DFT results

HfSnS3O in Cm by r²SCAN → avg. distance from O to its 3 NNs 2.246 Å, avg. distance from S to its 3 NNs 2.574 Å
Zr4S5O3 in Pm by r²SCAN → avg. distance from O to its 3 NNs 2.172 Å, avg. distance from S to its 3 NNs 2.610 Å
HfTi$_3$S$_2$O$_6$ in C2/m by GGA-PBE → avg. distance from O to its 3 NNs 2.043 Å, avg. distance from S to its 3 NNs 2.422 Å
TaNbW$_2$S$_5$O$_3$ in Cm by r²SCAN → avg. distance from O to its 3 NNs 2.085 Å, avg. distance from S to its 3 NNs 2.430 Å